formula	symmetry	system	method	remark	result
hcp Fe	-	-	GGA-PBE	without LO-TO splitting	highest optical phonon frequency at Γ 326 cm⁻¹
Hf2LaKO6	I-42m	+1.5% strain applied along the [001] axis	MACE-MPA-0+D3(BJ) (machine-learned potential)	-	volume per atom 13.7 Å³/atom
AlIn2N2Sb	Pm	-	PET-OMat-S (machine-learned potential)	-	arithmetic mean of the Voigt and Reuss shear moduli 22.08 GPa; modulus of elasticity (Hill average) 59.69 GPa
AuI	P6_3mc	-	HSE06 hybrid DFT	-	calculated lowest direct bandgap 0.266 eV